Calculations on AgBr5CsY [#15] with r2SCAN+rVV10 yield an E_form of -1.68 eV per atom.